Si-site C complexed with H in the vicinity of the interface between SiO2 and basal-plane 4H-SiC, interface 2 (SiO2 on the carbon face, (000-1), of 4H-SiC), 3.8 Å into the 4H-SiC
functional: r2SCAN
remark: one site in one model; not checked against measurements
Eb vs. free H atom (EF = Ec of 4H-SiC, > 0 if bound): 2.31 eV

nitrogen substituting for oxygen together with added hydrogen near the amorphous Al2O3/amorphous In3GaZn2O8 interface, distance from interface 1 into the amorphous In3GaZn2O8: 6.9 Å
functional: HISS
remark: one site in one model; not checked against measurements
H binding energy at fixed charge state q = 0 (free-atom reference, positive = bound): 5.05 eV
energy required to remove the H atom to a free atom, with the Fermi level at the CBM of amorphous In3GaZn2O8: 3.47 eV

an O dangling bond (backed by one Si) with added H near the interface of amorphous SiO2 on monolayer MoS2, 0.8 Å into the amorphous SiO2 from interface 2
functional: HSE06+D3(BJ)
remark: one site in one model; includes a wider rearrangement of the stack; a lower structure may be missing; this method missed its lab check
H binding energy at fixed charge state q = 0 (free-atom reference, positive = bound): 5.25 eV
Eb relative to an isolated H atom (positive if bound), EF at the valence-band maximum of monolayer MoS2: 4.21 eV

Sn on Ga's site with added H near the interface of amorphous Al2O3 on β-Ga2O3(-201), 2.3 Å into the β-Ga2O3 from interface 1
functional: HSE06
remark: one site in one model; its depth differs with its charge; not checked against measurements
binding energy (positive if bound) relative to a free H atom (Fermi level at the VBM of β-Ga2O3): 5.02 eV
binding energy (positive if bound) relative to a free H atom (Fermi level at mid-gap of β-Ga2O3): 2.92 eV
binding energy (positive if bound) relative to a free H atom (Fermi level at the CBM of β-Ga2O3): 0.83 eV

Si on Ga's site with added H near the interface of Si3N4 on the polar faces of Al0.25Ga0.75N, cation-polar (0001) Al0.25Ga0.75N/Si3N4 interface #1, site 3.2 Å into Al0.25Ga0.75N
functional: HSE06
remark: one site in one model; the passivant doesn't stay bonded at the defect; its depth differs with its charge; not checked against measurements
H binding energy at fixed charge state q = +1 (free-atom reference, positive = bound): 0.71 eV

O on N's site with added H near the interface of pseudomorphic Al0.25Ga0.75N on GaN(0001), 3.4 Å into the Al0.25Ga0.75N from interface 1, the Ga face, (0001), of GaN against Al0.25Ga0.75N
functional: HSE06
remark: one site in one model; not checked against measurements
H binding energy at fixed charge state q = +1 (free-atom reference, positive = bound): -0.60 eV
energy gain on capture of a neutral H atom from vacuum (Fermi level at the GaN conduction-band minimum, positive if exothermic): 1.10 eV

nitrogen substituting for oxygen together with added hydrogen near the amorphous Al2O3/amorphous InGa3Zn2O8 interface, distance from interface 1 into the amorphous InGa3Zn2O8: 0.2 Å
functional: HSE06
remark: one site in one model; includes a wider rearrangement of the stack; an unsure charge correction; the passivant doesn't stay bonded at the defect; not checked against measurements
H binding energy at fixed charge state q = +4 (free-atom reference, positive = bound): 3.98 eV

P occupying a lattice site of Si with additional H near the interface between a film of SiO2 and its Si(001) substrate, depth in Si = 7.8 Å, relative to interface 1
functional: HSE06
remark: one site in one model; the passivant doesn't stay bonded at the defect; not checked against measurements
Eb vs. free H atom (EF = EV of Si, positive if bound): 1.02 eV
binding energy relative to an isolated H atom with the Fermi level at Si midgap (positive = bound): 1.08 eV
H detachment energy to a free atom (electron chemical potential at the Si conduction band bottom, positive if bound): 1.64 eV